Calculated properties

According to DFT (PBEsol), BaAuZn2Ga (I4mm) (remark: without LO-TO splitting) has a highest zone-center phonon of 181 cm⁻¹.

According to rVV10, C10H24Cu2N4O8 (P-1) (at a pressure of 2 GPa) (remark: not the ground state; doubtful; without LO-TO splitting) has a highest zone-center phonon of 3105 cm⁻¹.